First-principles data

Compound & Symmetry & Case & Method & Remark & Result \\
\hline
the reaction Ru(chd)(CO)3* → Ru(CO)3* + chd* on Ru(0001) & - & chd: 1,3-cyclohexadiene & harmonic transition-state theory on optB88-vdW//rev-vdW-DF2 & the same calculation in rev-vdW-DF2 missed its lab check on barriers; a ligand is bound by another atom than usual; only an estimate, as no saddle converged & log10 of the site-normalized backward rate constant in s⁻¹ at unit coverages, 300 °C -5.8 \\
BaTiO3 & P4mm & tetragonal perovskite structure, in tension along [111], other stresses relaxed & DFT (r2SCAN) & in r2SCAN the structure is unstable, or nearly so, even before it's strained; the structure may change to another form before the highest stress & ε$_{trans}$ along [1-10] at ε$_{axial}$ = +8.4% 2.1 %; ε$_{trans}$ along [1-10] at ε$_{axial}$ = +8.8% 2.4 %; ε$_{trans}$ along [1-10] at ε$_{axial}$ = +10% 3.0 %; ε$_{trans}$ along [1-10] at ε$_{axial}$ = +11.2% 3.5 %; ε$_{trans}$ along [1-10] at ε$_{axial}$ = +11.9% 3.8 %; ε$_{trans}$ along [1-10] at ε$_{axial}$ = +12.5% 4.2 % \\
polar orthorhombic Hf$_{0.5}$Zr$_{0.5}$O$_{2}$ (space group Pca2_1) with 6.25% of the cations replaced by Ba and 6.25% by W & - & zero stress, one Hf$_{14}$Zr$_{14}$Ba$_{2}$W$_{2}$O$_{64}$ special quasirandom structure (SQS) & r²SCAN+rVV10 & - & ρ 8.139 g/cm^3; effective phonon frequency of the polar modes 264 cm^-1 \\
second TS of H$_{3}$PO$_{4}$-promoted hydrolytic Si–Ge bond scission in aqueous Si(GeH$_{3}$)$_{3}$-GeH$_{3}$ (a molecular model of SiGe) & - & 3 further explicit waters, etchant at 1 mol/L, direct path with no adduct; at this point: 2 H transfers & ωB97M-V/SMD//B3LYP-D4 & - & net atomic charge of the silicon centre from intrinsic atomic orbitals 0.57 e; IAO charge q(Ge) of the leaving atom -0.18 e \\
SiO$_{2}$ layer on the (111) surface of silicon & - & Si atom (bonded to 3 O at 1.62 to 1.64 Å and 1 Si at 2.45 Å; 1.3 Å from the defect's centre; 6.1 Å into the amorphous SiO2 from the other interface) at an O vacancy (charge 0; 5.6 Å into the amorphous SiO2 from the interface) in a stack & r²SCAN ΔSCF on HSE06 geometries & atoms' shifts narrowly missed their lab check; one small model of the interface; the frozen core made Si's shifts 12% too large in test molecules; includes this model's interface dipole & Si 2p core-level binding-energy shift ΔE$_{B}$ from the average peak position inside the pristine silicon 3.05 eV \\
P substituting for Si at the Σ3 (111)[1-10] symmetric tilt grain boundary in fluorite NiSi2 & - & one solute atom per 0.88 nm² & DFT-PBEsol & not checked against measurements & E$_{seg}$ at the most stable segregation site, relative to a substitutional site in bulk NiSi$_{2}$ (negative if bound) -0.79 eV \\
4H-SiC & P6$_{3}$mc & magnesium-boron pair (Mg$_\text{Si}$–B$_\text{Si}$), 4H polytype, charge -1, spin 1, on the quasi-cubic site of Si and the quasi-cubic site of Si, about C1 symmetry, nucleus: B with 4 C at 1.67 to 1.78 Å, part of the defect, 1.67 Å from the atom with the most spin & hybrid DFT (HSE06) & the ground state is unsure & site spin magnetisation (Voronoi-cell integration) -0.002 electrons; net s-electron spin within the atom's projector augmented-wave sphere -0.004 electrons; net p-electron spin within the atom's projector augmented-wave sphere -0.005 electrons \\
gaseous GeCl3(OtBu) & - & name: (tert-butoxy)trichlorogermane & binary-encounter-Bethe (BEB) theory on G0W0 levels//ωB97X-D3(BJ) & not checked against measurements & energy of the electron-impact ionisation cross-section maximum 73 eV \\
bare Ni(111) & - & ordered monolayer of the thiol C8H18S (R-SH → RS* + ½ H2, R = octyl) & BEEF-vdW on rev-vdW-DF2 geometries & not checked against measurements; a small difference, which magnifies errors & differential reaction energy per molecule from 3.85 to 4.81 molecules/nm² (negative = favorable) -2.0 eV; differential reaction energy per molecule from 4.81 to 5.50 molecules/nm² (negative = favorable) -1.9 eV \\
cubic diamond (C) & - & carbon-germanium pair (C$_\text{i}$–Ge$_\text{C}$), charge +1, spin 1/2, about C1 symmetry, nucleus: C with 3 C at 1.30 to 1.39 Å, part of the defect, 1.3 Å from the atom with the most spin & DD-PBE0 on HSE06 geometries & - & isotropic HFCC for ¹³C 0.30 MHz; dipolar ¹³C hyperfine coupling constant T (A∥ = a$_{iso}$ + 2T) 18.2 MHz; site spin magnetisation (Voronoi-cell integration) 0.153 electrons \\
transfer of one hydrogen atom from NH$_{3}$* to the surface, leaving NH$_{2}$*, on Rh(211) initially covered with 1.7 EtCp groups/nm² & - & simulation cell of 1.78 nm² in the surface plane & harmonic transition-state theory on r²SCAN+rVV10//rev-vdW-DF2 & the same calculation in rev-vdW-DF2 missed its lab check on clean surfaces' barriers; any barrier to entering the layer is left out; the slab's lower magnetic state isn't used & log10(reaction probability per collision from the gas) at 300 °C, site blocking by the layer ignored -0.8 \\
reaction HCl* + O* → OH* + Cl* on Al/Cu-terminated θ-CuAl2(101) & - & - & optB88-vdW//rev-vdW-DF2 & not checked against measurements & ΔE$_{rxn}$ (species adsorbed separately) -0.72 eV \\